BaRhTaO$_6$ (P312, #149) by r2SCAN => energy above the convex hull 119 meV per atom, atomisation energy per atom 5.83 eV/atom, ρ 6.20 g/cm^3, ΔH$_f$ (incl. SOC) -2.222 eV/atom